CsNaV2Si4O12 (C2/m) by r2SCAN+U -> E_f -2.8 eV/atom
TlPbCuSiO₄ (No. 7) by HSE06 -> largest eigenvalue of the κl tensor at 300 K (HSE06 + BTE) 0.57 W/m·K
TlTaO₃F₂ (No. 9) by a calculation of effective masses (r2SCAN on HSE06's structure, without spin-orbit coupling) -> energy separation between the CBM and the opposite-spin conduction band edge 0.00 eV, energy separation to the next conduction band at the CBM 2.31 eV, closest approach in energy of the top valence band to the next lower band around the VBM 0.52 eV, lowest hole effective mass in any crystal direction 1.96 mₑ, depth of the highest opposite-spin valence state below the valence band maximum 0.00 eV, separation ΔE between the top valence band and the next lower band at the hole band edge 0.60 eV
PaTe₅ (No. 63) by r2SCAN+rVV10 (remark: the magnetic order is undecided) -> net magnetization 0.0 μ_B/atom